Calculated properties

amorphous InGaZnO4, H atom (neighbours Zn at 1.64 Å (which has 3 O), In at 1.98 Å (5 O); nearest O at 2.70 and 2.76 Å) at an O vacancy holding one H (charge 0; as H on metal; the missing O was bonded to 3 In and 1 Zn; nearest metals Zn at 1.8 Å, In at 2.2 Å, In at 2.4 Å, In at 2.6 Å and Zn at 3.0 Å) | HSE06 on r²SCAN geometries (remark: a learned potential made the glass; it may ionize in a larger cell; this form is never the stable one in HSE06) | s-projected atomic spin population (PAW sphere): 0.001 electrons